* Al3Ti in I4/mmm, randomly placed Al vacancies, D022 structure, 6.2 per 100 lattice sites, or 8% of the Al sites: GGA-PBEsol shortest Ti–Ti distance 3.59 Å, minimum interatomic distance r$_{min}$ for Ti-Al pairs 2.66 Å, shortest Al–Al distance 2.65 Å